Calculated properties

r2SCAN run on CsScMo2O8 in P-3m1, no. 164 finished: m* of holes parallel to the (001) plane = 3.3 m₀, m*_h,∥c = 7.7 m₀
r2SCAN run on YZnNpO6 in P-31c, no. 163 finished: m* of holes parallel to the (001) plane = 4.8 m₀, m*_h,∥c = 6.1 m₀
r2SCAN run on YAgZrS4 in Imma finished: m_h* along a = 0.28 m₀, m*_h,∥c = 0.80 m₀, effective mass of holes in the b direction = 2.3 m₀
r²SCAN+rVV10 run on CuGa4AlTe8 in P-42m, no. 111 finished: m* of holes parallel to the (001) plane = 0.52 m₀, m*_h,∥c = 2.0 m₀
r²SCAN+rVV10 run on Rh2Se2BrCl in Cm, no. 8 finished: hole eff. mass (14° from a) = 0.79 m₀, effective mass of holes in the b direction = 1.8 m₀, m_h* (14° from c*) = 3.4 m₀
r2SCAN run on YCrNpO6 in P-31c finished: m* of holes parallel to the (001) plane = 3.0 m₀, m*_h,∥c = 2.8 m₀
r²SCAN+rVV10 run on ThP2O6F2 in P-3m1 finished: m* of holes parallel to the (001) plane = 2.4 m₀, m*_h,∥c = 5.3 m₀
r2SCAN run on MgPoO3 in Pnma, no. 62 finished: m_h* along a = 3.6 m₀, m*_h,∥c = 3.7 m₀, effective mass of holes in the b direction = 5.6 m₀
r²SCAN+rVV10 run on Al2Te5 in I4/m, no. 87 finished: m* of holes parallel to the (001) plane = 0.46 m₀, m*_h,∥c = 1.8 m₀
r²SCAN+U run on Li2CoMnCl6 in R3, no. 146 finished: m* of holes parallel to the (001) plane = 11 m₀, m*_h,∥c = 6.7 m₀
r2SCAN run on Rb3Bi(AsO4)2 in P-3m1, no. 164 finished: m* of holes parallel to the (001) plane = 1.2 m₀, m*_h,∥c = 2.0 m₀
r2SCAN run on MgZn7O8 in P3m1, no. 156 finished: m* of holes parallel to the (001) plane = 1.8 m₀, m*_h,∥c = 3.0 m₀
r²SCAN+U run on TaV2O6 in P1, no. 1 finished: effective mass of holes in a direction inclined at 30° to [1−11] = 12 m₀, effective mass of holes in a direction inclined at 8° to [10−1] = 32 m₀
r²SCAN+rVV10 run on Y[B(OH)4](SO4)·2H2O in P-1, no. 2 finished: effective mass of holes in a direction inclined at 10° to [1−10] = 3.8 m₀, effective mass of holes in a direction inclined at 19° to [110] = 6.4 m₀, m_h* (8° from c*) = 34 m₀
r2SCAN run on CsMnIO6 in P312, no. 149 finished: m* of holes parallel to the (001) plane = 34 m₀
r²SCAN+rVV10 run on Ag3As11 in Cm, no. 8 finished: effective mass of holes at 8° to the c-axis = 0.25 m₀, m_h* (8° from a*) = 0.61 m₀, effective mass of holes in the b direction = 1.0 m₀